Computed values

Compound  Space group  Theory  Unscreened plasma frequency [eV]  rms Fermi velocity ⟨v_F²⟩^(1/2) [×10⁵ m/s]  ρλ [×10⁻¹⁶ Ω m²]  Lowest Drude plasma frequency [eV]  Drude plasma energy (maximum over directions) [eV]  ρ_0λ along the best axis [×10⁻¹⁶ Ω m²]
MgTi4S8  R-3m  r2SCAN meta-GGA  2.62  3.55  26.5  1.20  3.10  19.2
Mg9In2Ga  P4/mmm  r2SCAN meta-GGA  7.31  10.8  10.3  7.12  7.41  10.1
YAg6Si2  P4/mmm  r2SCAN meta-GGA  5.09  7.46  15.0  4.90  5.46  13.3
YW3B4  Pmm2  r2SCAN meta-GGA  3.11  3.66  20.7  2.58  3.56  15.7
TbZn2  Imma  r2SCAN meta-GGA  4.16  4.81  14.5  3.73  4.72  12.7
U3Fe4Ge4  Immm  r2SCAN meta-GGA  2.29  2.02  23.1  1.98  2.78  18.3
Ti2W5  R-3m  r2SCAN meta-GGA  5.46  4.89  8.47  5.19  5.60  8.19
Rb3Cu8S6  C2/m  r2SCAN meta-GGA  1.45  2.09  51.6  0.45  2.08  26.5